rhombohedral B2AsSb [R3m], Ge replacing Sb, 1 in every 7 substituted by PET-OMat-S+D3(BJ) (machine-learned potential) → substitution energy -0.43 eV
trigonal ordered Cd0.5Mg0.5Te [P3m1] by DFT (PBE) → lattice constant a 4.643 Å, lattice constant c 7.577 Å
InGaAlAs3, (010)-oriented film, film thickness ca. 10 Å, Miller indices {100} in the underlying tetragonal lattice, Sb substitution at the outermost As positions by HSE06@PBE → calculated band gap 0.86 eV
monoclinic CsRbRe2N4F4 [C2] by DFT (PBEsol) (remark: doubtful) → mean electronic relative permittivity 6.241
hexagonal TaHfCo3Ga [P-6m2] by AM05 → density of states within about 0.4 eV of the Fermi level 1.121 states/eV per atom
hexagonal Ni2CdPb [P-6m2] by DFT (PBE) → lattice constant a 5.297 Å, lattice constant c 9.035 Å, density 9.916 g/cm³, mean distance to the nearest neighbour 2.664 Å, mean distance from Cd to its 9 nearest neighbours 2.837 Å
4H-SnS2 [P63mc], sheet, 1 layer by PBE0@PBE → ionization potential 7.68 eV [lab value: SnS2 (P-3m1): ionisation energy 6.44 eV (single crystal, 300 K, slight surface contamination, possible band bending, XPS)]
cubic palladium(0 0 1) slab [Fm-3m], 7.8 Å thick by PBE+SOC → density of states within about 0.2 eV of the Fermi level 2.032 states/eV per atom
SiS2-type beryllium chloride by r2SCAN+D3(BJ) → calculated widest gap near the Fermi level 7.076 eV, calculated gap between filled and empty levels 7.076 eV
orthorhombic PZT 50/50 [Amm2] by MACE-MPA-0 (machine-learned potential) → volume 14.9 Å³ per atom
tetragonal Ag2CaNI [P4/mmm] by PET-OMAD-S (machine-learned potential) → volume 19.4 Å³ per atom
4H-copper(0001) slab [P63/mmc], 6.3 Å thick by DFT (PBE) → surface energy 1.30 J/m² [lab value: Cu (fcc, Fm-3m): mean surface energy 1.7 J/m²]
WS2, Sb substituting for S in a sheet, under -2% of biaxial strain in its plane, 1 in 24 by RPBE (remark: doubtful) → work function 5.29 eV
rhombohedral ordered Sc0.5Al0.5N [R-3m], neutral H at an interstitial site, 28-atom supercell, elemental reference states by r2SCAN meta-GGA (remark: doubtful: it includes the strain energy of another functional's geometry) → formation energy 2.36 eV
orthorhombic HgGeSe2 [Pmn21] by LAK → hole mass (harmonic mean over directions) 0.424 m_e
Th2Al [I4/mcm], (101) surface, 6.7 Å film by r2SCAN meta-GGA → surface energy 1.30 J/m²